First-principles data

| Formula | Space group | System | Functional | Result |
|---|---|---|---|---|
| Al2O4Zn spinel | Fd-3m, No. 227 | (111) plane strained biaxially by +1.2% | evGW0@PBEsol | computed energy gap 6.62 eV |
| Ta4Ni3 | P6/mmm | - | MACE-MPA-0 (machine-learned potential) | single-crystal elastic constant C44 72.87 GPa; Poisson's ratio (Voigt–Reuss–Hill average) 0.319; aggregate compressional wave velocity VP 4.811 km/s; polycrystalline transverse sound velocity 2.482 km/s; Debye characteristic temperature from elastic data 336.3 K |